Crystal; Space group; System; Functional; Remark; Result
Fe3N2; I4/mmm; +1.5% uniaxial strain along [100]; BEEF-vdW; not the ground state; "density of states within about 0.4 eV of the Fermi level 1.096 states/eV per atom; largest spin moment on one atom 2.548 μB; energy relative to the unstrained cell 1.098 meV/atom; uniaxial stress, positive in tension 2.933 GPa"
Ir4Co; I4/m; -; DFT-r2SCAN; -; "density of states within about 0.4 eV of the Fermi level 0.900 states/eV per atom; spin polarisation near the Fermi level -12.61 %; largest spin moment on one atom 1.988 μB"